compound & case & method & remark & surface energy γ [J m⁻²] \\
\hline
rocksalt LiH & (110) slab, 5.6 Å thin film & DFT-LDA & doubtful: it includes the strain energy of another functional's geometry & 0.85 \\